Simulation summary

NaHSeO4 in P21/c, no. 14 by r²SCAN -> frequency of the strongest Raman-active phonon 854 cm⁻¹, area percentage of the strongest Raman peak 25, scattering efficiency of the strongest Raman-active phonon 110 ×10⁻⁹ per cm per sr, Raman scattering efficiency integrated over the whole spectrum 430 ×10⁻⁹ per cm per sr, mean optical dielectric constant 2.39
Sr3HoRhO6 in R-3c by r²SCAN -> frequency of the strongest Raman-active phonon 521 cm⁻¹, area percentage of the strongest Raman peak 22, scattering efficiency of the strongest Raman-active phonon 87 ×10⁻⁹ per cm per sr, Raman scattering efficiency integrated over the whole spectrum 390 ×10⁻⁹ per cm per sr, mean optical dielectric constant 4.43
AgGaSeS in I212121 by r²SCAN -> frequency of the strongest Raman-active phonon 214 cm⁻¹, area percentage of the strongest Raman peak 33, scattering efficiency of the strongest Raman-active phonon 2000 ×10⁻⁹ per cm per sr, Raman scattering efficiency integrated over the whole spectrum 6100 ×10⁻⁹ per cm per sr, mean optical dielectric constant 6.93
Ag2BiO3 in Pnn2 by r²SCAN -> frequency of the strongest Raman-active phonon 486 cm⁻¹, area percentage of the strongest Raman peak 46, scattering efficiency of the strongest Raman-active phonon 71000 ×10⁻⁹ per cm per sr, Raman scattering efficiency integrated over the whole spectrum 160000 ×10⁻⁹ per cm per sr, mean optical dielectric constant 8.43
BiSbF8 in P21/m, no. 11 by r2SCAN+rVV10 and r2SCAN -> frequency of the strongest Raman-active phonon 632 cm⁻¹, area percentage of the strongest Raman peak 30, scattering efficiency of the strongest Raman-active phonon 94 ×10⁻⁹ per cm per sr, Raman scattering efficiency integrated over the whole spectrum 310 ×10⁻⁹ per cm per sr, mean optical dielectric constant 2.50
Bi2Ag2O2SeS in P4mm, no. 99 by r²SCAN -> frequency of the strongest Raman-active phonon 54 cm⁻¹, area percentage of the strongest Raman peak 64, scattering efficiency of the strongest Raman-active phonon 19000 ×10⁻⁹ per cm per sr, Raman scattering efficiency integrated over the whole spectrum 30000 ×10⁻⁹ per cm per sr, mean optical dielectric constant 10.36
InN3O9 in Cc, no. 9 by r²SCAN -> frequency of the strongest Raman-active phonon 1094 cm⁻¹, area percentage of the strongest Raman peak 11, scattering efficiency of the strongest Raman-active phonon 41 ×10⁻⁹ per cm per sr, Raman scattering efficiency integrated over the whole spectrum 380 ×10⁻⁹ per cm per sr, mean optical dielectric constant 2.32
Al2MgCa4Si3O14 in P1, no. 1 by r²SCAN -> frequency of the strongest Raman-active phonon 638 cm⁻¹, area percentage of the strongest Raman peak 11, scattering efficiency of the strongest Raman-active phonon 9.6 ×10⁻⁹ per cm per sr, Raman scattering efficiency integrated over the whole spectrum 89 ×10⁻⁹ per cm per sr, mean optical dielectric constant 2.79
TiRu2Ge in Fm-3m, no. 225 by r²SCAN -> frequency of the strongest Raman-active phonon 248 cm⁻¹
Zn5Se4S in R3m, no. 160 by r²SCAN -> frequency of the strongest Raman-active phonon 95 cm⁻¹, area percentage of the strongest Raman peak 15, scattering efficiency of the strongest Raman-active phonon 9.4 ×10⁻⁹ per cm per sr, Raman scattering efficiency integrated over the whole spectrum 62 ×10⁻⁹ per cm per sr, mean optical dielectric constant 6.21
AlAgSiS4 in I-4, no. 82 by r²SCAN -> frequency of the strongest Raman-active phonon 296 cm⁻¹, area percentage of the strongest Raman peak 40, scattering efficiency of the strongest Raman-active phonon 510 ×10⁻⁹ per cm per sr, Raman scattering efficiency integrated over the whole spectrum 1300 ×10⁻⁹ per cm per sr, mean optical dielectric constant 4.95
ZnMg3O4 in Cmmm, no. 65 by r²SCAN -> frequency of the strongest Raman-active phonon 578 cm⁻¹, area percentage of the strongest Raman peak 31, scattering efficiency of the strongest Raman-active phonon 6.9 ×10⁻⁹ per cm per sr, Raman scattering efficiency integrated over the whole spectrum 23 ×10⁻⁹ per cm per sr, mean optical dielectric constant 3.35